a study of an altermagnet's splitting in HSE06 (with r2SCAN+U's k-mesh correction) gives monoclinic MnFeO₃ (space group #9) (remark: from a coarse k-mesh) an average altermagnetic spin splitting (HSE06) of 0.062 eV.
a test of r2SCAN's magnetic order (no splitting calculated) gives monoclinic NiMnS₄ (space group #14) an average altermagnetic spin splitting (HSE06) of 0.000 eV.
a test of r2SCAN's magnetic order (no splitting calculated) predicts that monoclinic CoTc₂O₈ (space group #15) has an average altermagnetic spin splitting (HSE06) of 0.000 eV.
a test of r2SCAN's magnetic order (no splitting calculated) gives monoclinic NaTcF₅ (space group #15) an average altermagnetic spin splitting (HSE06) of 0.000 eV.
a test of r2SCAN+U's magnetic order (no splitting calculated) predicts that tetragonal MnFeAsO₆ (space group #102) has an average altermagnetic spin splitting (HSE06) of 0.000 eV.
a test of r2SCAN+U's magnetic order (no splitting calculated) gives monoclinic Fe(SeO₄)F (space group #15) an average altermagnetic spin splitting (HSE06) of 0.000 eV.
a study of an altermagnet's splitting in HSE06 (with r2SCAN+U+rVV10's k-mesh correction) gives orthorhombic NaTiCl₃ (space group #70) (remark: from a coarse k-mesh) an average altermagnetic spin splitting (HSE06) of 0.023 eV.
a study of an altermagnet's splitting in HSE06 (with r2SCAN's k-mesh correction) predicts that Fe2SiSe4 (space group I-42m) (remark: from a coarse k-mesh) has an average altermagnetic spin splitting (HSE06) of 0.067 eV.